First-principles data

r2SCANh predicts that In1 Nb1 O4 [P2/c] has an optical dielectric constant of 4.58, a frequency of the softest optical mode at the Brillouin-zone center of 121 cm^-1 and a top of the phonon spectrum at Γ with the LO–TO correction applied of 841 cm^-1. HSE06+D3 predicts that K2 O1 [P-3m1] has a highest Γ-point phonon frequency without LO–TO splitting (HSE06) of 270 cm^-1, a HSE06 intensity of the strongest IR band as a share of the total IR intensity of 75 %, an integrated molar absorption coefficient of the strongest IR line at the HSE06 level of 712 km/mol per formula unit, a volume-normalized sum of all IR mode intensities calculated with HSE06 of 14.75 km/mol per Å³ and a wavenumber of the most intense infrared band calculated with HSE06 of 270 cm^-1.